First-principles data

Within r2SCAN+rVV10, polar orthorhombic HfO2 (space group 29) with a cation-site Ce fraction of 12.5% (zero stress, one Hf28Ce4O64 SQS supercell, coherent switching path through the t-phase) is found to have a volume per cation at the transition state of 34.05 Å3 and a theoretical bandgap (at the transition state) of 2.5 eV.
Within r2SCAN+rVV10, GaN in the flat-layer P6_3/mmc-type hexagonal structure (planarity imposed), 16.7% of cation sites occupied by Gd (Ga40Gd8N48 SQS supercell, one configuration, coherent with wurtzite (0001) at +3% biaxial strain) is found to have an average volume per cation of 24.28 Å3, an axial ratio c/a of 1.441 and a σ∥ (mean in-plane stress, tensile positive) of -3.4 GPa.
polar orthorhombic (Pca21) Hf0.5Zr0.5O2 with Sc on 6.25% of the cation sites and compensating vacancies on 1.56% of the O sites ((001)-oriented film at -1% epitaxial strain, biaxial, one Hf15Zr15Sc2O63 special quasirandom structure, uniform switching through the t-phase) was studied in r2SCAN+rVV10, where its volume per cation at the transition state equals 33.03 Å3 and its theoretical bandgap (at the transition state) equals 4.4 eV.
nonpolar layered hexagonal AlN with its layers kept flat and 16.7% of its cation sites taken by B in unbroken chains along c (fully relaxed Al40B8N48 supercell) was studied in r2SCAN+rVV10, where its average volume per cation equals 18.35 Å3 and its axial ratio c/a equals 1.366.
Within r2SCAN+rVV10, dysprosium-doped HfO2, antipolar orthorhombic phase (Pbca), 18.8% of cation sites doped, 4.69% of oxygen sites vacant as compensation (unstressed, disorder represented by a single Hf26Dy6O61 quasirandom cell) (remark: a more distorted form of the stress-free antipolar phase is lower) is found to have an average volume per cation of 34.10 Å3.
Within r2SCAN+rVV10, polar orthorhombic (Pca21) ZrO2 with Sr on 6.25% of the cation sites and compensating vacancies on 3.12% of the O sites ((111) film, εxx = εyy = 0%, single SQS cell (Zr30Sr2O62)) is found to have an average volume per cation of 34.42 Å3, an average anion off-centering along the polar direction, relative to the fluorite sites of 0.277 Å and a σ∥ (mean in-plane stress, tensile positive) of 0.0 GPa.
Within r2SCAN+rVV10, wurtzite AlN containing 16.7 at.% lutetium relative to total cations (stress-free, one Al40Lu8N48 SQS, homogeneous ferroelectric reversal along the path through the layered-hexagonal nonpolar reference) is found to have a volume per cation at the transition state of 21.36 Å3, a c/a ratio at the saddle point of 1.274 and a theoretical bandgap (at the transition state) of 2.8 eV.
Within r2SCAN+rVV10, antipolar orthorhombic (Pbca) Hf0.5Zr0.5O2 doped with 6.25 cat.% Si (εxx = εyy = +2% referred to the polar phase's (111) plane, this phase's own lowest-energy orientation, one SQS realization, Hf15Zr15Si2O64) is found to have an average volume per cation of 33.87 Å3 and a σ∥ (mean in-plane stress, tensile positive) of 8.3 GPa.
wurtzite AlN containing 50 at.% yttrium relative to total cations (stress-free, one Al24Y24N48 SQS, homogeneous ferroelectric reversal along the path through the layered-hexagonal nonpolar reference) was studied in r2SCAN+rVV10, where its volume per cation at the transition state equals 26.91 Å3, its c/a ratio at the saddle point equals 1.291 and its theoretical bandgap (at the transition state) equals 1.6 eV.
Within r2SCAN+rVV10, ZrO2 in the polar orthorhombic Pca2_1 structure with Ce replacing 12.5% of the cations, the dopants filling adjacent (001) cation planes of the polar phase in turn (fully relaxed Zr28Ce4O64 supercell) is found to have an average volume per cation of 34.87 Å3 and an average anion off-centering along the polar direction, relative to the fluorite sites of 0.261 Å.
Within r2SCAN+rVV10, polar orthorhombic (Pca21) ZrO2 with Pb on 3.12% of the cation sites and compensating vacancies on 1.56% of the O sites (stress-free, one quasi-random Zr31PbO63 cell, uniform polarization reversal through the tetragonal structure) is found to have a volume per cation at the transition state of 34.22 Å3 and a theoretical bandgap (at the transition state) of 3.3 eV.
Within r2SCAN+rVV10, the polar o-phase of HfO2 (Pca2₁) ((001) growth plane, 0% biaxial strain) is found to have an average volume per cation of 33.10 Å3, an average anion off-centering along the polar direction, relative to the fluorite sites of 0.287 Å and a σ∥ (mean in-plane stress, tensile positive) of 0.0 GPa.